compound  system  functional  pairing energy (energy released on pairing) for (F_O–Zr_Hf)^{+} formed from F_O^{+} + Zr_Hf^{0} [eV]  pairing energy (energy released on pairing) for (F_O–Zr_Hf)^{0} formed from F_O^{0} + Zr_Hf^{0} [eV]
ferroelectric orthorhombic HfO2  F–Zr complex (F_O–Zr_Hf)  r2SCAN  0.00  0.30